Simulation summary

We ran r²SCAN on an In atom (with a share of the trapped electrons; neighbours O at 2.11, 2.17, 2.21 and 2.54 Å; nearest metal Zn at 2.73 Å; 1.75 Å from the defect) at an O vacancy holding one H (charge -1; as H on metal; the missing O was bonded to 3 In and 1 Ga; nearest metals Zn at 1.4 Å, In at 1.8 Å, In at 2.3 Å, Ga at 3.0 Å and Ga at 3.5 Å) in amorphous InGaZnO4 of low density (5.53 g/cm³) (remark: a learned potential made the glass; metals trap two of the electrons, and in HSE06 such forms are almost never as stable as charge +1; includes a lasting rearrangement of the glass) and found that its gain of s electrons in the atom's sphere (relative to the same atom without the defect) is 0.13.